First-principles data

Crystal; Symmetry; System; Functional; Remark; Result
HF2⁻-mediated Si–Ge bond scission in the SiGe model cluster Si(OH)3-Ge(SiH3)3 in water; -; 3 extra explicit H2O, [etchant] = 1 M, associative pathway; ωB97M-V/C-PCM//B3LYP-D4; this method missed its lab check; "G_rel of the reactant complex (RC) at 25 °C, with the infinitely separated reactants set to zero 6.5 kJ/mol; ΔG at 25 °C from the separated reactants to the first transition state (Si–F bond formation with hydrogen transfer) 52.0 kJ/mol; Gibbs free energy of the first intermediate (adduct) relative to the separated reactants at 25 °C 25.4 kJ/mol; Gibbs free energy change at 25 °C from the separated reactants to the second intermediate, with the bond broken and a new group bonded to the central atom -14.0 kJ/mol; ΔG(TS3, H transfer) vs. separated reactants at 25 °C 17.2 kJ/mol; free energy of the product complex with respect to the isolated reactants at 25 °C -83.8 kJ/mol"
amorphous indium-zinc oxide (1:3 In:Zn); -; Zn atom (bonded to 4 O at 1.87 to 2.07 Å), defect-free quenched configuration #7; r2SCAN; "such values missed their lab check; a learned potential made the glass"; "nuclear quadrupole coupling constant C_Q of ⁶⁷Zn -21.9 MHz; asymmetry parameter of the nuclear quadrupole interaction 0.69"
SnSSe on ZrSe2 with the Se plane at the interface (Se-Sn-S upward), AbC BcA stacking; -; stacking sequence read from the bottom up, capital letters denote anions, lattice-matched by strain; optB86b-vdW; "not checked against measurements; sensitive to the choice of valence shells"; "relative stacking energy (AbC AbC taken as zero) 20.07 meV per unit cell; interlayer gap Δz between the interfacial atomic planes 3.100 angstrom"
gaseous SiF(OH)3; -; name: fluorotrihydroxysilane; binary-encounter-Bethe (BEB) theory on G0W0 levels//ωB97X-D3(BJ); not checked against measurements; peak position of the electron-impact ionization cross section 98 eV
MgO; Fm-3m; Fe migration by the interstitial mechanism, path: the lowest for long-range travel, charge 0; r2SCAN; "a rival form or path lies close; not checked against measurements"; pressure derivative of the migration barrier, dE_m/dP -1.1 Å³
wurtzite-type ZnO containing Ge at 2.08% of cation sites and charge-balancing cation vacancies at 2.08% of cation sites; -; stress-free, single Zn46GeO48 special quasirandom structure, collective polarization reversal through the hexagonal-BN-like intermediate; LDA; "the same calculation in r2SCAN+rVV10 missed its lab check; real films switch at far lower fields"; "ideal coercive field from the steepest point of the switching energy profile, forward 18.4 MV/cm; intrinsic coercive field from the maximum slope of the switching path, backward 18.3 MV/cm"
cubic diamond (C); -; substitutional N atom neighboring a substitutional Al atom, lowest-energy configuration for each charge state; r2SCAN; one charge would lose its carrier to a band; "charge-state transition level (+/0) referenced to the VBM -0.25 eV; ∂(ε(+1/0) − E_VBM)/∂P 0 meV/GPa; pressure dependence of the (+1/0) level depth below E_C, d(E_C − E_T)/dP 6 meV/GPa"
bare AlN(10-10); -; intact adsorbed N2O, coverage 1.08 per nm²; r2SCAN on r2SCAN+rVV10 geometries; -; vacuum level (VL) shift due to the adsorbate, referenced to the adsorbate-free surface 0.92 eV
an O dangling bond (backed by one Si) with added OH near the interface of SiO2 on Si(001) (model 2); -; 3.8 Å into the amorphous SiO2 from interface 2; r2SCAN; "one site in one model; its depth differs with its charge; the site was built around H, so may be tight; a lower structure may be missing; not checked against measurements"; "ΔE_rxn for passivation against O2 and H2 molecules at a mid-gap E_F of Si (negative exothermic) -0.63 eV; passivation reaction energy ΔE_r (products minus reactants, H2O source, 1/2 H2 by-product, E_F at mid-gap of Si) 1.86 eV"
4H-SiC; P63mc; Be on C's site, 4H polytype, charge +4, on the C site with 4 Si at 1.89 Å, atom: C with 1 Be at 1.83 Å and 4 Si at 1.86 to 2.00 Å, 1.8 Å from the defect; PBEsol ΔSCF on r2SCAN geometries; such values missed their lab check; "C 1s core-level shift relative to the same site in the perfect crystal 2.35 eV; C 1s core-level shift with respect to the site-averaged pristine bulk value 2.33 eV"
pristine Hf-O bond near the interface of amorphous HfO2 on one-layer MoS2; -; 2.1 Å into the amorphous HfO2 from interface 1, total charge 0, reaction: Hf-O + HF → Hf-F + H-O; HISS; "one path at one site in one model; a doubtful saddle; no saddle lies above both ends; not checked against measurements"; transition-state energy, E_TS, with the bare neutral site and HF in the gas phase as the energy zero 0.49 eV
the first intermediate in the aqueous cleavage of the Si-N bond of Si(OSiH3)(NH2)2-NHSiH3 (a cluster model of silicon oxynitride) by two HF; -; "3 further explicit waters, etchant at 1 mol/L, its parts already together, associative path; at this point: adduct"; ωB97M-V/SMD//B3LYP-D4; -; "Wiberg bond order between the central Si and the leaving N 0.77; intrinsic atomic orbital partial charge on the central silicon atom 1.81 e; leaving N atom charge (IAO) -1.19 e; WBI of the newly formed Si–F bond 0.46"